Computed values

Formula, Space group, Case, Functional, Remark, Result
ZrAg3NaSe3S, No. 160, -, GAM, -, hole mass (harmonic mean over directions) 0.782 m_e; shear modulus (Hill average) 9.22 GPa; Young's modulus (Hill average) 24.21 GPa; highest zone-centre vibration of the computed cell 331.8 cm⁻¹; energy of mixing from NaAg3ZrSe4 and NaAg3ZrS4 in the P-43m structure -1.302 meV/atom; Poisson's ratio (Hill average) 0.312
K2CN2, C2/m, "(100) surface, 8.1 Å film", HSE06, -, surface energy 0.5 J/m2
intermetallic Pt2Al, No. 62, "palladium dopant on a platinum site (PdPt) (site 2 of 2), 12.5% Pd", r2SCAN+SOC, -, density of states within about 0.4 eV of the Fermi level 0.352 states/eV per atom
intermetallic Sr2Ag4ZnAl3, No. 115, "neutral strontium monovacancy (VSr), 40-atom cell", PBEsol, -, density of states within about 0.4 eV of the Fermi level 0.544 states/eV per atom
intermetallic Mn12W2CrFe, No. 44, -, MACE-MPA-0 (machine-learned potential), -, transverse speed of sound in a polycrystal 2.633 km/s; elastic Debye temperature 382.4 K
chromium zirconium tantalum carbide (CrZrTaC3), No. 44, "(010) surface plane, 6.7 Å film", HSEsol, -, calculated band gap 0.0 eV
ordered Nb3Al0.5Ga0.5, No. 200, -, LAK, -, density of states within about 0.4 eV of the Fermi level 1.203 states/eV per atom
zirconium niobium nitride (ZrNb2N3), No. 187, "neutral antisite niobium on the zirconium sublattice (NbZr), 48-atom cell, from the pure elements", HSE06, doubtful: it includes the strain energy of another functional's geometry, formation energy 1.1 eV
rhodium gallium selenide (RhGaSe3), -, "neutral gallium monovacancy (VGa) in a sheet, 20-atom cell", LDA, -, net spin moment of the cell 0.973 μB; largest spin moment on one atom 0.162 μB
Cu2GeSSe2, No. 44, -, PBEsol, -, volume 20 Å³/atom
ordered In4.5Ga0.5Sn, No. 123, -, r2SCAN, -, density of states within about 0.4 eV of the Fermi level 0.462 states/eV per atom
ordered FeGe0.5Si0.5, No. 123, "(110) surface plane, 9.9 Å film", HSE06, -, work function 4.8 eV
intermetallic Zn2InMg, No. 2, -, r2SCAN, -, volume 19 Å³/atom
intermetallic TiNiAl5, No. 123, -, r2SCAN+rVV10, -, density of states within about 0.4 eV of the Fermi level 0.438 states/eV per atom
intermetallic TiCu2, No. 194, "(10-10) surface plane, 4.2 Å film", PBEsol, -, magnetic moment 0.3 μB/atom
intermetallic Ta7Mo, No. 166, "(11-20) surface plane, 4.6 Å film", EAM (force field), -, surface energy 2.0 J/m2